At the DFT (r2SCAN) level, the Fe-Sn compound Fe₉Sn (P4/m, #83) shows a volume per atom of 12.6 Å³ per atom.
According to DFT (r2SCAN), the Ti-Zn-In compound TiZn₂In (P4/mmm, #123) has a magnetic moment per atom of 0.00 μB per atom.
At the hybrid DFT (HSE06) level, CsGaOCl2 (Pbcm) shows a heat of formation of -1.83 eV atom⁻¹.
At the DFT (PBEsol) level, sodium vanadium telluride (NaV₂Te₄) (C2/m, #12) shows a calculated electronic band gap of 0.00 eV.
At the r²SCAN+rVV10 level, half-Heusler RuZrTe shows a calculated electronic band gap of 1.44 eV.
According to DFT (r2SCAN), the Pt-Zn-Ga compound Pt₂ZnGa₂ (P3̄m1, #164) has a spin polarization P of the electric current (P < 0 for minority spin) of 0.00 %, an ω_p,min over all directions of 5.79 eV, a free-carrier plasma frequency along the direction where it is highest of 7.03 eV, an electron mean free path–resistivity product λρ_0 of 11.3 10⁻¹⁶ Ω m², a ρλ along the best axis of 10.1 10⁻¹⁶ Ω m² and a highest ρλ among the transport axes of 14.6 10⁻¹⁶ Ω m².
At the DFT (r2SCAN) level, L12 hafnium trialuminide (Pm3̄m, #221) shows a compression modulus of 113 GPa.
According to r²SCAN, from the optical spectrum, CaTm5MgS8 (Immm) has a Drude plasma energy ħω_p of 4.15 eV.
At the Boltzmann equation in r²SCAN, with Ga's mass set to 27 level, Ga₂MgSiP₄ (I4̄2m, #121) (temperature: 300, mass of: Ga, mass: 27.0) shows a coherence fraction κ_C/(κ_P + κ_C) at 300 K from r2SCAN BTE calculations with one element's mass modified of 0.40 %, a four-phonon contribution to the total scattering rate of heat-carrying phonons at 300 K with one element's mass modified (BTE, r2SCAN) of 6.8 %, a Λ_50 at 300 K (phonon BTE, r2SCAN, mass of one element changed) of 205.5 nm, a lattice thermal conductivity along the a axis at 300 K from the Boltzmann transport equation in r2SCAN with the atomic mass of one element changed of 42.32 W/(m·K), a κ_l,b (300 K, BTE, r2SCAN, mass substitution on one element) of 42.32 W/(m·K) and a c-axis lattice thermal conductivity at 300 K from the Boltzmann transport equation in r2SCAN with the atomic mass of one element altered of 40.07 W/(m·K).
According to r²SCAN+U, Tl2Ni2O7 (Fd-3m) (temperature: 300) has a largest eigenvalue of κ_lat (r2SCAN+U, phonon BTE, T = 300 K) of 5.70 W/(m·K), an average lattice thermal conductivity of the isotopically pure crystal at 300 K (BTE, r2SCAN+U) of 5.74 W/(m·K), a four-phonon contribution to the total scattering rate of heat-carrying phonons at 300 K (BTE, r2SCAN+U) of 13.6 %, a mean free path at which the normalized cumulative κ_ph reaches 0.5 at 300 K in r²SCAN+U BTE calculations of 38.2 nm, a BTE-calculated LTC along the a axis at 300 K using r2SCAN+U of 5.70 W/(m·K) and a r2SCAN+U phonon thermal conductivity in the b direction at 300 K from the Boltzmann transport equation of 5.70 W/(m·K).
According to DFT (r2SCAN), the (1 0 1) surface plane of dysprosium magnesium aluminum boride (Dy₄MgAl₃B₁₆) (Pmm2, #25) has an E_surf of 2.27 J/m^2.
At the DFT (PBEsol) level, HgThTeO6 (P212121) shows a magnetic moment per atom of 0.00 μB per atom.
At the DFT (r2SCAN) level, Ti3W2ReSi12 (P2) shows a magnetic moment per atom of 0.00 μB per atom.
At the r²SCAN+rVV10 level, NaYTiNbO6 (P21) (remark: the magnetic order is undecided) shows a maximum local magnetic moment of 0.40 μB, a magnetisation μ_0M of 0.10 T, an unsigned degree of spin polarisation at E_F of 100 % and an E(lowest non-FM order) − E(FM) of 1 meV per magnetic atom.
At the hybrid DFT (HSE06) level, Sn3S4 (C2/m) shows a calculated electronic band gap of 0.74 eV.
According to r²SCAN+rVV10, RuLa₃N₄F(1 1 1) surface (I4/mcm, #140) has a work function Φ of 2.22 eV.
At the Boltzmann equation in the hybrid HSE06 level, NbSbO₅ (P1̄, #2) (temperature: 300) shows a directionally averaged HSE06 κ_L at 300 K of 14.4 W/(m·K), a smallest eigenvalue of κ_lat (HSE06, phonon BTE, T = 300 K) of 11.12 W/(m·K), a ratio of largest to smallest principal lattice thermal conductivity at 300 K from the phonon Boltzmann equation at the HSE06 level of 1.65, a mean frequency-normalised phonon linewidth at 300 K from HSE06 Boltzmann transport of 1.10 % and a wave-like tunneling fraction of κ_L at 300 K from the Boltzmann transport equation with HSE06 of 2.00 %.
According to DFT (r2SCAN), potassium molybdenum oxide (KMo₄O₆) (P4/mbm, #127) has a minimum plasma frequency over polarization directions of 1.19 eV, an intermediate principal plasma energy normalized to the largest of 0.34, an α_sol (flat surface) of 66 %, a daylight transmittance at a film thickness of 200 nm of 0.00 %, a plasmonic quality factor −ε_1/ε_2 at 555 nm of 0.00 and an optical reflectivity at a wavelength of 555 nm of 35 %.
At the r²SCAN+U level, Ni₃SiO₆ (R3, #146) shows a compression modulus of 227 GPa.
According to DFT (r2SCAN), the (2 1 0) surface plane of Zr-Nb compound ZrNb₉ (P4/m, #83) has a work function Φ of 4.21 eV.
At the r²SCAN+U level, barium nickel oxide (Ba₇Ni₂O₉) (Fm3̄m, #225) shows a heat of formation of -2.28 eV atom⁻¹.
At the r²SCAN+U level, strontium niobium vanadium oxide (Sr₂NbVO₆) (I4/m, #87) shows a compression modulus of 170 GPa.
At the DFT (r2SCAN) level, the Li-Ba-Mg compound Li₂BaMg₄ (I4/mmm, #139) shows a calculated electronic band gap of 0.00 eV.
At the perturbation theory (r²SCAN) level, KNaAl2Sb8 (Pmn21) (temperature: 600, bands: hse06, carriers: electrons, doping: 19) shows a high-frequency dielectric constant used as input to AMSET of 12.3.
At the the bands' velocities (r²SCAN, with PBEsol's spin-orbit correction) level, Sc₄As₃Te (R3̄m, #166) (spin-orbit: if heavy) shows a Drude plasma energy at the r2SCAN level, with any correction for the spin-orbit interaction of 2.61 eV.
At the r²SCAN+rVV10 level, the (01-13) surface of AcMg2Bi2 (P-3m1) shows an E_surf of 0.55 J/m^2.
According to DFT (r2SCAN), the (3 1 1) surface plane of Ti-Ta-Re compound TiTaRe₂ (P4/mmm, #123) has a work function Φ of 4.10 eV.
At the r²SCAN+U level, nickel niobium oxide (Ni₄Nb₂O₉) (Pbcn, #60) shows a maximum local magnetic moment of 1.67 μB, a magnetisation μ_0M of 0.00 T and an E(lowest non-FM order) − E(FM) of -15 meV per magnetic atom.
At the the bands' velocities (r²SCAN, with PBEsol's spin-orbit correction) level, hafnium titanium nitride (HfTiN) (Cmmm, #65) shows a Drude plasma energy at the r2SCAN level, with any correction for the spin-orbit interaction of 3.72 eV.
According to DFT (r2SCAN), Al₃Ge₂Sb₃ (R3m, #160) has a modulus of rigidity of 34 GPa and a Young's modulus (Y) of 86 GPa.
According to DFT (r2SCAN), manganese carbide (Mn₂C) (Pnnm, #58) has a magnetic moment per atom of 1.77 μB per atom.
At the linear response in r²SCAN level, Ca2N (R-3m) shows a total EPC strength of 0.10.